| Formula | Case | Theory | Remark | ¹¹⁵In nuclear quadrupole coupling constant (C_Q) [MHz] |
|---|---|---|---|---|
| InGaZnO4 (amorphous, quench rate = 270 K/ps) | In atom (bonded to 6 O at 2.15 to 2.27 Å), sample 4, generated by quenching, no defect introduced | HSE06 on r2SCAN geometries | such values missed their lab check, which had only other elements; a learned potential made the glass | 163 |